Computed values

| crystal | space group | case | method | remark | result |
|---|---|---|---|---|---|
| gaseous ZrF4(NHMe2) | - | name: (dimethylamine)tetrafluorozirconium | ωB97M-V without VV10//ωB97X-D3(BJ) | - | electric dipole moment 5.56 D |
| β-Ga2O3 | C2/m | Cr on Ga's site, octahedral Ga site, neutral, 3 unpaired electrons, 1e20 defects/cm³, axes b < c < a | r2SCAN + T-matrix and Boltzmann transport | this method missed its lab check; leaves out scattering by the defect's spin or reorientation | lattice thermal conductivity along the a axis at 300 K 14.0 W/mK; lattice thermal conductivity along the b axis at 300 K 22.6 W/mK; lattice thermal conductivity perpendicular to the ab plane at 300 K 18.1 W/mK |
| Al3Sc | Pm-3m | Mg on Sc's site at the antiphase boundary on (111), with a shift of 1/2[1-10] | r2SCAN (VASP) | not checked against measurements; the reference site may not be converged | ΔE_seg (site adjacent to the fault plane, nearest position, negative = segregation favored) -0.501 eV; change in the fault energy per 1% of sites (of the Sc sites, estimated for a dilute random solution) -7.3 mJ/m² |
| α-quartz SiO2 | P3221 | Zr on Si's site next to interstitial H, charge -1, C1 symmetry | RPBE at r2SCAN's lattice | - | d(H–Si) at the defect (72-atom host supercell, 1 k-point) 1.685 Å |
| TiSi2 | Fddd | O in an interstitial position (O_{i}), most stable site, O next to 2 Si and 1 Ti | DFT (r2SCAN) | - | closest O-Si contact 1.75 Å; closest O-Ti contact 1.94 Å; separation of the oxygen atom from the closest ideal O-neighboring silicon lattice site 1.44 Å |
| clean InP(110) | - | Cl atom (bonded to P of the surface) of reacted Cl2 (split into Cl (on In) and Cl (on P)), coverage 0.68 per nm² | r2SCAN ΔSCF on r2SCAN+rVV10 geometries | its lab check passed, but had no case like this; other products may be lower | Cl 2p3/2 binding energy (referenced to the vacuum level of the adsorbate-free surface, calibrated to one measured line) 204.32 eV |
| amorphous-phase InGaZnO4 | - | O atom (bonded to 1 In and 2 Ga at 1.85 to 2.10 Å) (the lower in coupling of 2 such), defect-free, quenched sample 2 | r2SCAN with semicore states | such values missed their lab check; a learned potential made the glass | ¹⁷O quadrupole coupling C_Q (eQV_zz/h) 5.13 MHz |
| NH adsorbed on a free monolayer of MoS2 | - | coverage 0.72 per nm², intact | ωB97M-V//r2SCAN+rVV10 | not checked against measurements | E_slab+ads − E_slab − E_ads,free -1.56 eV |
| non-crystalline In-Zn oxide of metal composition In:Zn = 1:5 | - | O atom (bonded to 4 Zn; 2.93 Å from the defect) at an O vacancy (charge 0; the missing O was bonded to 3 In and 2 Zn; nearest metals In at 1.5 Å, Zn at 2.2 Å, Zn at 2.3 Å, In at 2.6 Å and In at 2.6 Å) | DFT (r2SCAN) | such values missed their lab check; a learned potential made the glass | ¹⁷O quadrupole coupling C_Q (eQV_zz/h) 3.56 MHz; EFG tensor asymmetry 0.84 |
| polar orthorhombic (Pca21) Hf0.5Zr0.5O2 with Al on 6.25% of the cation sites, Ge on 3.12% of the cation sites and compensating vacancies on 1.56% of the O sites | - | stress-free, one quasi-random Zr15Hf14Al2GeO63 cell | r2SCAN+rVV10 | - | average volume per cation 33.13 Å3; mean polar displacement of the anions from their fluorite sites 0.212 Å |
| the aqueous cleavage of the Si-O bond of Si(OSiH3)(CH3)2-OSiH3 (a cluster model of a low-k organosilicate) by F⁻ | - | 3 further explicit waters, etchant at 1 mol/L, direct path with no adduct | LC-ωPBE-D3(BJ)/SMD//B3LYP-D4 | this method missed its lab check; the change with temperature is unreliable; a lower path may exist | common logarithm of the transition-state theory (TST) rate per bond per second in 1 molar etchant at 80 °C -7.5 |
| gaseous SiMe2(OMe) | - | name: methoxodimethylsilicon | ωB97M-V//ωB97X-D3(BJ) | not checked against measurements | IE_v 7.07 eV; adiabatic ionisation potential (AIP) 5.83 eV; EA_v 0.36 eV; adiabatic electron affinity 1.03 eV; VDE of the anion 1.59 eV |
| bare Ru(0001) | - | reaction [C4H7O]* + Ru(tmm)(CO)3 → [C4H7O]Ru(tmm)(CO)2* + CO (Ru(tmm)(CO)3 = tricarbonyl(trimethylenemethane)ruthenium) at a full inhibitor layer of butanal (bound by butanal → C4H7O* + ½ H2; 3.8 per nm²), less one molecule per cell,, 1.57 nm² cell, gas at 10 Pa | transition-state theory on r2SCAN+rVV10 | not checked against measurements; from a constrained structure, not a true saddle; with estimated vibrations | decadic logarithm of the reverse reaction rate constant, k in s⁻¹, at 250 °C 7.6; log10 of the reaction probability per surface collision at 250 °C -0.7 |
| gas-phase reaction BH2(NH2) → BH2 + NH2 | - | - | ωB97M-V//PBE0-D3(BJ) | not checked against measurements | bond dissociation energy at 298 K (as an enthalpy) 600.1 kJ mol⁻¹; reaction Gibbs energy, ΔrG, at T = 298 K and p = 1 bar 552 kJ mol⁻¹; reaction Gibbs energy, ΔrG, at T = 500 K and p = 1 bar 519 kJ mol⁻¹; reaction Gibbs energy, ΔrG, at T = 700 K and p = 1 bar 485 kJ mol⁻¹ |
| Ge(100)-p(2×2) + 12.5 F/nm², adsorbed on the bare buckled-dimer surface | - | removal of one surface atom as GeF2(g), 1.28 nm² cell | RPBE//r2SCAN+rVV10 | not checked against measurements; a rebuilt layer, which a real surface needn't reach; an upper bound | removal energy at the easiest site found, with any ligands taken from the surface -0.02 eV |
| pristine Cu(110) | - | reaction SiMe3(NMe2) → SiMe3* + NMe2* (SiMe3(NMe2) = (dimethylamino)trimethylsilane), 1.08 nm² cell, gas at 10 Pa | transition-state theory on optB88-vdW//r2SCAN+rVV10 | r2SCAN+rVV10 missed its lab check on sticking probabilities; a lower path may exist; the product can fall back, so it assumes a further step that takes 1 s; with estimated vibrations | log10(r_net / s⁻¹) per site at 150 °C, competing reactions neglected -8.1; log10(r_net / s⁻¹) per site at 250 °C, competing reactions neglected -7.3; log10(r_net / s⁻¹) per site at 350 °C, competing reactions neglected -8.4; log10(r_net / s⁻¹) per site at 450 °C, competing reactions neglected -9.3 |